At the DFT-r2SCAN level, V3Mo2Cr2 (C2/m) shows a V 3d orbital occupancy per atom of 3.9, an occupied V 3d band centre relative to E_F of -1.63 eV, a Mo 4d orbital occupancy per atom of 5.4, an occupied Mo 4d band centre relative to E_F of -2.32 eV, a Cr 3d orbital occupancy per atom of 5.1 and an occupied Cr 3d band centre relative to E_F of -1.84 eV.
At the DFT-r2SCAN level, TaAgAl₂ (P4/mmm) shows a Ta 5d orbital occupancy per atom of 4.5, an occupied Ta 5d band centre relative to E_F of -2.36 eV, an Ag 4d orbital occupancy per atom of 9.7, an occupied Ag 4d band centre relative to E_F of -5.98 eV, an Al 3p orbital occupancy per atom of 2.3 and an occupied Al 3p band centre relative to E_F of -4.01 eV.
According to DFT-r2SCAN, Sc₄AsP₂S (P2/m) has a P 3p orbital occupancy per atom of 4.1, an occupied P 3p band centre relative to E_F of -3.33 eV, a S 3p orbital occupancy per atom of 4.8 and an occupied S 3p band centre relative to E_F of -4.95 eV.
According to DFT-r2SCAN, W2Mo13 (P-1) has a W 5d orbital occupancy per atom of 4.8, an occupied W 5d band centre relative to E_F of -3.09 eV, a Mo 4d orbital occupancy per atom of 5.2 and an occupied Mo 4d band centre relative to E_F of -3.01 eV.
According to r2SCAN+rVV10, C₁₃H₁₆N₂O₂S (P1̄) has a N 2p orbital occupancy per atom of 3.6, an occupied N 2p band center relative to the valence band maximum of -6.15 eV, a S 3p orbital occupancy per atom of 4.4 and an occupied S 3p band center relative to the valence band maximum of -1.19 eV.
At the r2SCAN+rVV10 level, Au₅Bi₂Sb₂ (C2/m) shows a Sb 5s orbital occupancy per atom of 1.8, an occupied Sb 5s band centre relative to E_F of -9.51 eV, a Sb 5p orbital occupancy per atom of 3.4 and an occupied Sb 5p band centre relative to E_F of -3.75 eV.
According to DFT-r2SCAN, Ca₃AgGa₂ (Cmmm) has an Ag 4d orbital occupancy per atom of 9.9, an occupied Ag 4d band centre relative to E_F of -4.93 eV, a Ga 4s orbital occupancy per atom of 1.6, an occupied Ga 4s band centre relative to E_F of -5.82 eV, a Ga 4p orbital occupancy per atom of 2.9 and an occupied Ga 4p band centre relative to E_F of -1.43 eV.
According to DFT-r2SCAN, NbV₅Mo₂ (I4/mmm) has a Nb 4d orbital occupancy per atom of 4.5, an occupied Nb 4d band centre relative to E_F of -1.98 eV, a V 3d orbital occupancy per atom of 3.9, an occupied V 3d band centre relative to E_F of -1.48 eV, a Mo 4d orbital occupancy per atom of 5.4 and an occupied Mo 4d band centre relative to E_F of -2.11 eV.
At the r2SCAN+U level, RbK₂VF₆ (P2₁/c) shows a Rb 4p orbital occupancy per atom of 6.0, an occupied Rb 4p band center relative to the valence band maximum of -10.30 eV, a K 3p orbital occupancy per atom of 6.0, an occupied K 3p band center relative to the valence band maximum of -12.99 eV, a V 3d orbital occupancy per atom of 2.9 and an occupied V 3d band center relative to the valence band maximum of -2.33 eV.
According to r2SCAN+U, CuMgO2 (Cmmm) has a Cu 3d orbital occupancy per atom of 9.3, an occupied Cu 3d band centre relative to E_F of -3.67 eV, an O 2p orbital occupancy per atom of 5.3 and an occupied O 2p band centre relative to E_F of -3.22 eV.
According to DFT-r2SCAN, Y₃IrAg₂In₃ (P6̄2m) has an In 5s orbital occupancy per atom of 1.2, an occupied In 5s band centre relative to E_F of -5.85 eV, an In 5p orbital occupancy per atom of 2.4 and an occupied In 5p band centre relative to E_F of -2.46 eV.
At the r2SCAN+U level, ordered inverse spinel Mg₂MnO₄ shows a Mn 3d orbital occupancy per atom of 4.8, an occupied Mn 3d band center relative to the valence band maximum of -3.51 eV, an O 2p orbital occupancy per atom of 5.2 and an occupied O 2p band center relative to the valence band maximum of -2.19 eV.
At the DFT-r2SCAN level, Ag2PdCr2S6 (C2/m) shows an Ag 4d orbital occupancy per atom of 9.8, an occupied Ag 4d band center relative to the valence band maximum of -3.55 eV, a Pd 4d orbital occupancy per atom of 8.5, an occupied Pd 4d band center relative to the valence band maximum of -4.05 eV, a Cr 3d orbital occupancy per atom of 4.7 and an occupied Cr 3d band center relative to the valence band maximum of -2.09 eV.
According to DFT-r2SCAN, Ba₃Ir₃In (Cmcm) has an In 5p orbital occupancy per atom of 2.4 and an occupied In 5p band centre relative to E_F of -2.55 eV.
According to DFT-r2SCAN, V3P2 (P4/m) has a V 3d orbital occupancy per atom of 4.1, an occupied V 3d band centre relative to E_F of -2.17 eV, a P 3p orbital occupancy per atom of 3.7 and an occupied P 3p band centre relative to E_F of -4.53 eV.
According to DFT-r2SCAN, Y3Zn8 (Immm) has an Y 4d orbital occupancy per atom of 2.7, an occupied Y 4d band centre relative to E_F of -1.89 eV, a Zn 3d orbital occupancy per atom of 10 and an occupied Zn 3d band centre relative to E_F of -7.34 eV.
At the DFT-r2SCAN level, CrRh₅Cu₂ (I4/mmm) shows a Cr 3d orbital occupancy per atom of 4.9, an occupied Cr 3d band centre relative to E_F of -2.34 eV, a Rh 4d orbital occupancy per atom of 8.3, an occupied Rh 4d band centre relative to E_F of -2.88 eV, a Cu 3d orbital occupancy per atom of 9.7 and an occupied Cu 3d band centre relative to E_F of -2.71 eV.
At the DFT-r2SCAN level, Sc₄IrCu₂Ga (R3̄m) shows a Ga 4s orbital occupancy per atom of 1.3, an occupied Ga 4s band centre relative to E_F of -6.63 eV, a Ga 4p orbital occupancy per atom of 2.9 and an occupied Ga 4p band centre relative to E_F of -2.30 eV.
According to DFT-r2SCAN, Zr2IrPt5 (Pbam) has a Zr 4d orbital occupancy per atom of 2.9, an occupied Zr 4d band centre relative to E_F of -3.78 eV, an Ir 5d orbital occupancy per atom of 8.0, an occupied Ir 5d band centre relative to E_F of -2.94 eV, a Pt 5d orbital occupancy per atom of 8.9 and an occupied Pt 5d band centre relative to E_F of -3.77 eV.
According to DFT-r2SCAN, SrCu₄Sn (F4̄3m) has a Cu 3d orbital occupancy per atom of 9.8, an occupied Cu 3d band center relative to the valence band maximum of -2.81 eV, a Sn 5s orbital occupancy per atom of 1.6, an occupied Sn 5s band center relative to the valence band maximum of -7.38 eV, a Sn 5p orbital occupancy per atom of 3.6 and an occupied Sn 5p band center relative to the valence band maximum of -2.56 eV.
At the DFT-r2SCAN level, CaLaPd₂ (Amm2) shows a La 5d orbital occupancy per atom of 2.2, an occupied La 5d band centre relative to E_F of -2.33 eV, a La 4f orbital occupancy per atom of 0.2, an occupied La 4f band centre relative to E_F of -2.37 eV, a Pd 4d orbital occupancy per atom of 9.4 and an occupied Pd 4d band centre relative to E_F of -3.18 eV.
According to r2SCAN+rVV10, Ba₃Rh₂Bi₄ (C2/m) has a Bi 6p orbital occupancy per atom of 3.9 and an occupied Bi 6p band centre relative to E_F of -2.57 eV.
According to DFT-r2SCAN, NaGdPd₂F₈ (I422) has a F 2p orbital occupancy per atom of 5.6 and an occupied F 2p band center relative to the valence band maximum of -4.58 eV.
At the DFT-r2SCAN level, La₂Ni₄AlSi₃ (P4̄m2) shows an Al 3p orbital occupancy per atom of 2.2, an occupied Al 3p band centre relative to E_F of -3.47 eV, a Si 3p orbital occupancy per atom of 3.0 and an occupied Si 3p band centre relative to E_F of -3.15 eV.
According to DFT-r2SCAN, W5Mo7 (P2/m) has a W 5d orbital occupancy per atom of 4.9, an occupied W 5d band centre relative to E_F of -3.13 eV, a Mo 4d orbital occupancy per atom of 5.2 and an occupied Mo 4d band centre relative to E_F of -3.05 eV.
According to r2SCAN+rVV10, CrGeOS (Amm2) has a Cr 3d orbital occupancy per atom of 4.5, an occupied Cr 3d band centre relative to E_F of -2.68 eV, a Ge 4s orbital occupancy per atom of 1.5, an occupied Ge 4s band centre relative to E_F of -7.26 eV, a Ge 4p orbital occupancy per atom of 1.9 and an occupied Ge 4p band centre relative to E_F of -3.38 eV.
At the DFT-r2SCAN level, Sc₆RhSb₂ (P6̄2m) shows a Sb 5p orbital occupancy per atom of 4.1 and an occupied Sb 5p band centre relative to E_F of -3.40 eV.
According to r2SCAN+U, Co₂P₅O₁₅ (P2/c) has a Co 3d orbital occupancy per atom of 6.9, an occupied Co 3d band centre relative to E_F of -4.00 eV, a P 3p orbital occupancy per atom of 1.1, an occupied P 3p band centre relative to E_F of -6.55 eV, an O 2p orbital occupancy per atom of 4.9 and an occupied O 2p band centre relative to E_F of -3.95 eV.
According to r2SCAN+U, Fr2VOF4·H2O (C2/c) has a F 2p orbital occupancy per atom of 5.7 and an occupied F 2p band center relative to the valence band maximum of -4.19 eV.
According to r2SCAN+U, AgMnCrCl₆ (P3̄1c) has a Cl 3p orbital occupancy per atom of 5.5 and an occupied Cl 3p band center relative to the valence band maximum of -2.91 eV.
At the DFT-r2SCAN level, La₃Rh₈Pt (R3̄m) shows a La 5d orbital occupancy per atom of 2.1, an occupied La 5d band centre relative to E_F of -2.62 eV, a La 4f orbital occupancy per atom of 0.2, an occupied La 4f band centre relative to E_F of -1.81 eV, a Rh 4d orbital occupancy per atom of 8.2 and an occupied Rh 4d band centre relative to E_F of -2.41 eV.
At the DFT-r2SCAN level, SrMnS₂ (Cmcm) shows a Mn 3d orbital occupancy per atom of 5.4, an occupied Mn 3d band center relative to the valence band maximum of -2.17 eV, a S 3p orbital occupancy per atom of 5.3 and an occupied S 3p band center relative to the valence band maximum of -2.37 eV.